| Formula | Method | Remark | ΔE‡ from the separately adsorbed reactants [eV] |
|---|---|---|---|
| CH$_{3}$C(CH)O* + O* → CH$_{3}$C(C)O* + OH* on Ru(10-15) | RPBE//rev-vdW-DF2 | - | 1.26 |
| reaction MoCp(CO)2(NO)* + O* → Mo(CO)2(NO)* + cyclo[CH(O)CHCHCHCH]* on Mo(321) | RPBE//rev-vdW-DF2 | only an estimate, as no saddle converged | 5.74 |